DFT-r2SCAN predicts that Al9Sc2Y in Cmmm has a r2SCAN square-wire resistivity ρ (w = 8 nm, T = 300 K, any SOC correction included) of 20.8 μΩ cm, a Drude relaxation time at 300 K (r2SCAN, with any spin-orbit correction) of 20.5 fs, an electrical resistivity due to phonon scattering at 77 K in the Ziman approximation, using r2SCAN with any correction for spin-orbit interaction of 0.61 μΩ cm, an unscreened plasma frequency (r2SCAN, spin-orbit corrected where applicable) of 5.68 eV, a phonon-limited TCR at 300 K (r2SCAN, including any SOC correction) of 0.403 % per K and a ρ_max/ρ_min over directions (r2SCAN, SOC-corrected where applicable) of 1.13.
DFT-r2SCAN predicts that NbTi3N4 in P6_3/mmc (spin-orbit: if heavy) has a r2SCAN square-wire resistivity ρ (w = 8 nm, T = 300 K, any SOC correction included) of 55.6 μΩ cm.
DFT-r2SCAN gives Na4F in R-3m a r2SCAN square-wire resistivity ρ (w = 8 nm, T = 300 K, any SOC correction included) of 12.1 μΩ cm, a Drude relaxation time at 300 K (r2SCAN, with any spin-orbit correction) of 52.1 fs, an electrical resistivity due to phonon scattering at 77 K in the Ziman approximation, using r2SCAN with any correction for spin-orbit interaction of 0.76 μΩ cm, an unscreened plasma frequency (r2SCAN, spin-orbit corrected where applicable) of 4.66 eV, a phonon-limited TCR at 300 K (r2SCAN, including any SOC correction) of 0.355 % per K and an electrical resistivity anisotropy ratio (max/min) of 449.03.
DFT-r2SCAN gives Sc2YO4 in Cmcm a r2SCAN square-wire resistivity ρ (w = 8 nm, T = 300 K, any SOC correction included) of 36.1 μΩ cm, a Drude relaxation time at 300 K of 10.6 fs, an electrical resistivity due to phonon scattering at 77 K in the Ziman approximation, using r2SCAN with any correction for spin-orbit interaction of 4.41 μΩ cm, a ħω_p (r²SCAN) of 2.85 eV, a phonon-limited TCR at 300 K (r2SCAN, including any SOC correction) of 0.440 % per K and a ρ_max/ρ_min over directions (r2SCAN, SOC-corrected where applicable) of 7.23.
DFT-r2SCAN gives fluorite-type CoSi2 in Fm-3m (spin-orbit: if heavy) a r2SCAN square-wire resistivity ρ (w = 8 nm, T = 300 K, any SOC correction included) of 19.1 μΩ cm.
DFT-r2SCAN gives Nb2N in I41/amd (spin-orbit: if heavy) a r2SCAN square-wire resistivity ρ (w = 8 nm, T = 300 K, any SOC correction included) of 43.0 μΩ cm.
DFT-r2SCAN gives TiScN2 in R-3m (spin-orbit: if heavy) a r2SCAN square-wire resistivity ρ (w = 8 nm, T = 300 K, any SOC correction included) of 28.5 μΩ cm.
DFT-r2SCAN gives Al2MgSc in P4/mmm (spin-orbit: if heavy) a r2SCAN square-wire resistivity ρ (w = 8 nm, T = 300 K, any SOC correction included) of 24.8 μΩ cm and a ρph(300 K) × density of 20.7 μΩ cm g/cm³.
DFT-r2SCAN gives Pd2B in Pbcn (spin-orbit: if heavy) a r2SCAN square-wire resistivity ρ (w = 8 nm, T = 300 K, any SOC correction included) of 20.3 μΩ cm.
DFT-r2SCAN gives AlBe4Cu in F-43m (spin-orbit: if heavy) a r2SCAN square-wire resistivity ρ (w = 8 nm, T = 300 K, any SOC correction included) of 27.4 μΩ cm.
DFT-r2SCAN gives Ni3Mg2Ge in R-3m (spin-orbit: if heavy) a r2SCAN square-wire resistivity ρ (w = 8 nm, T = 300 K, any SOC correction included) of 15.3 μΩ cm.
DFT-r2SCAN predicts that LaZn2Al2 in I4/mmm (spin-orbit: if heavy) has a r2SCAN square-wire resistivity ρ (w = 8 nm, T = 300 K, any SOC correction included) of 33.2 μΩ cm.
DFT-r2SCAN predicts that Zr2Ca2N3 in R-3m (spin-orbit: if heavy) has a r2SCAN square-wire resistivity ρ (w = 8 nm, T = 300 K, any SOC correction included) of 22.9 μΩ cm.
DFT-r2SCAN predicts that CaGe in Cmcm (spin-orbit: if heavy) has a r2SCAN square-wire resistivity ρ (w = 8 nm, T = 300 K, any SOC correction included) of 42.9 μΩ cm.
DFT-r2SCAN gives AlScB4 in P6/mmm (spin-orbit: if heavy) a r2SCAN square-wire resistivity ρ (w = 8 nm, T = 300 K, any SOC correction included) of 13.8 μΩ cm.
DFT-r2SCAN predicts that In4AsSe in P-3m1 (spin-orbit: if heavy) has a r2SCAN square-wire resistivity ρ (w = 8 nm, T = 300 K, any SOC correction included) of 45.2 μΩ cm.
DFT-r2SCAN predicts that TiMgB4 in Pmmm (spin-orbit: if heavy) has a r2SCAN square-wire resistivity ρ (w = 8 nm, T = 300 K, any SOC correction included) of 25.2 μΩ cm.
DFT-r2SCAN gives Mg8Ag3In3 in P4/mmm (spin-orbit: if heavy) a r2SCAN square-wire resistivity ρ (w = 8 nm, T = 300 K, any SOC correction included) of 13.2 μΩ cm.
DFT-r2SCAN predicts that SrC3Br in P2_1/m (spin-orbit: if heavy) has a r2SCAN square-wire resistivity ρ (w = 8 nm, T = 300 K, any SOC correction included) of 21.9 μΩ cm.
DFT-r2SCAN gives Al3Cd3Ag7TiB4 in P3m1 (spin-orbit: if heavy) a r2SCAN square-wire resistivity ρ (w = 8 nm, T = 300 K, any SOC correction included) of 21.8 μΩ cm.
DFT-r2SCAN gives V9CON7 in P-6m2 (spin-orbit: if heavy) a r2SCAN square-wire resistivity ρ (w = 8 nm, T = 300 K, any SOC correction included) of 92.1 μΩ cm.
DFT-r2SCAN gives TcMoB4 in Pmmn (spin-orbit: if heavy) a r2SCAN square-wire resistivity ρ (w = 8 nm, T = 300 K, any SOC correction included) of 9.7 μΩ cm.
DFT-r2SCAN predicts that InMg3B2 in P3m1 (spin-orbit: if heavy) has a r2SCAN square-wire resistivity ρ (w = 8 nm, T = 300 K, any SOC correction included) of 17.3 μΩ cm.
DFT-r2SCAN predicts that Be15Pd2Li in P3m1 has a r2SCAN square-wire resistivity ρ (w = 8 nm, T = 300 K, any SOC correction included) of 30.2 μΩ cm, a Drude relaxation time at 300 K (r2SCAN, with any spin-orbit correction) of 23.0 fs, an electrical resistivity due to phonon scattering at 77 K in the Ziman approximation, using r2SCAN with any correction for spin-orbit interaction of 0.65 μΩ cm, an unscreened plasma frequency (r2SCAN, spin-orbit corrected where applicable) of 3.74 eV, a relative temperature coefficient of the electron-phonon resistivity, d(ln ρ)/dT, at 300 K of 0.513 % per K and a ρ_max/ρ_min over directions (r2SCAN, SOC-corrected where applicable) of 2.40.
DFT-r2SCAN predicts that Al5Sc2Li in I4/mmm (spin-orbit: if heavy) has a r2SCAN square-wire resistivity ρ (w = 8 nm, T = 300 K, any SOC correction included) of 28.2 μΩ cm and a ρph(300 K) × density of 35.0 μΩ cm g/cm³.
DFT-r2SCAN predicts that In2Mg6N in P4/mmm has a r2SCAN square-wire resistivity ρ (w = 8 nm, T = 300 K, any SOC correction included) of 23.8 μΩ cm, a Drude relaxation time at 300 K (r2SCAN, with any spin-orbit correction) of 14.2 fs, an electrical resistivity due to phonon scattering at 77 K in the Ziman approximation, using r2SCAN with any correction for spin-orbit interaction of 1.86 μΩ cm, an unscreened plasma frequency (r2SCAN, spin-orbit corrected where applicable) of 5.22 eV, a phonon-limited TCR at 300 K (r2SCAN, including any SOC correction) of 0.376 % per K and a ρ_max/ρ_min over directions (r2SCAN, SOC-corrected where applicable) of 1.33.
DFT-r2SCAN predicts that YNiAl2 in Cmcm (spin-orbit: if heavy) has a r2SCAN square-wire resistivity ρ (w = 8 nm, T = 300 K, any SOC correction included) of 21.2 μΩ cm.
DFT-r2SCAN predicts that β1-AlCu3 in Fm-3m has a r2SCAN square-wire resistivity ρ (w = 8 nm, T = 300 K, any SOC correction included) of 11.8 μΩ cm, a Drude relaxation time at 300 K (r2SCAN, with any spin-orbit correction) of 12.9 fs, an electrical resistivity due to phonon scattering at 77 K in the Ziman approximation, using r2SCAN with any correction for spin-orbit interaction of 0.81 μΩ cm, an unscreened plasma frequency (r2SCAN, spin-orbit corrected where applicable) of 9.26 eV, a phonon-limited TCR at 300 K (r2SCAN, including any SOC correction) of 0.357 % per K and a ρ_max/ρ_min over directions (r2SCAN, SOC-corrected where applicable) of 1.00.
DFT-r2SCAN predicts that orthorhombic V2C has a r2SCAN square-wire resistivity ρ (w = 8 nm, T = 300 K, any SOC correction included) of 61.4 μΩ cm, a Drude relaxation time at 300 K (r2SCAN, with any spin-orbit correction) of 15.4 fs, an electrical resistivity due to phonon scattering at 77 K in the Ziman approximation, using r2SCAN with any correction for spin-orbit interaction of 4.30 μΩ cm, an unscreened plasma frequency (r2SCAN, spin-orbit corrected where applicable) of 2.52 eV, a relative temperature coefficient of the electron-phonon resistivity, d(ln ρ)/dT, at 300 K of 0.426 % per K and a ρ_max/ρ_min over directions (r2SCAN, SOC-corrected where applicable) of 1.80.
DFT-r2SCAN predicts that Al2V2C in R-3m (spin-orbit: if heavy) has a r2SCAN square-wire resistivity ρ (w = 8 nm, T = 300 K, any SOC correction included) of 35.1 μΩ cm.
DFT-r2SCAN predicts that MgRhIn in P-62m has a r2SCAN square-wire resistivity ρ (w = 8 nm, T = 300 K, any SOC correction included) of 20.6 μΩ cm, a Drude relaxation time at 300 K of 13.4 fs, an electrical resistivity due to phonon scattering at 77 K in the Ziman approximation, using r2SCAN with any correction for spin-orbit interaction of 2.34 μΩ cm, a ħω_p (r²SCAN) of 5.38 eV, a phonon-limited TCR at 300 K (r2SCAN, including any SOC correction) of 0.353 % per K and a ρ_max/ρ_min over directions (r2SCAN, SOC-corrected where applicable) of 2.73.
DFT-r2SCAN predicts that Al4CoSr in Pmma (spin-orbit: if heavy) has a r2SCAN square-wire resistivity ρ (w = 8 nm, T = 300 K, any SOC correction included) of 29.4 μΩ cm.